rVV10 run on Mo2SnS6 (P-3m1, #164) finished: B0 = 47 GPa
SevenNet-l3i5 (machine-learned potential) run on TiWNbC3 (P3m1) finished: B0 = 301 GPa
GGA-PBEsol run on Sr4MgS5 (I4/mmm, #139) finished: B0 = 55 GPa
GGA-PBEsol run on MgAu2Al (P4/mmm, #123) finished: B0 = 116 GPa